{"compound": "reconstruction of the clean β-phase Si3N4 (0001) face, with 2.0 N removed per nm² and 3 Cl put in place of each", "system": "surface unit cell of 1.50 nm²", "method": "r2SCAN+rVV10", "remark": "a rebuilt layer, which a real surface needn't reach; from a provisional projection", "average ICOHP of the Cl-Si bonds for added Cl coordinated to 1 Si [eV]": -8.04, "mean Cl-Si bond order (ICOBI) for added Cl bonded to 1 Si": 0.91}